DFT results

CdSbAs [#24], (110) slab by r²SCAN+rVV10 → surface energy 0.57 J/m2
Ag₂BeGeTe₄ [#82], (112) slab by r²SCAN+rVV10 (remark: may be polar) → surface energy 0.52 J/m2
Zn5Ga12O2N14 [Pm], (410) surface by DFT-r2SCAN → surface energy 1.60 J/m2
SrCaIn₄Sb₂As₂ [#11], (100) slab, another termination by r²SCAN+rVV10 → surface energy 0.73 J/m2
BaLaFeO4 [I4mm], (101) surface by r²SCAN+U → surface energy 0.99 J/m2
diplatinum silicide (Pt₂Si) [#225], (111) slab by DFT-r2SCAN → surface energy 1.29 J/m2
ScZr₄Os₅ [#12], (110) slab by DFT-r2SCAN → surface energy 2.71 J/m2
Sr₂ScSbO₆ [#14], (001) slab by DFT-r2SCAN → surface energy 1.32 J/m2
Hf₇TiO₁₆ [#1], (010) slab by DFT-r2SCAN → surface energy 1.36 J/m2
D024 ZrPt₃, (202̄1) slab by r²SCAN+rVV10 → surface energy 2.59 J/m2
LaPt4Cu [P-6m2], (0001) surface by DFT-r2SCAN → surface energy 1.73 J/m2
Li₂CaB₃ [#63], (100) slab by r²SCAN+rVV10 → surface energy 0.88 J/m2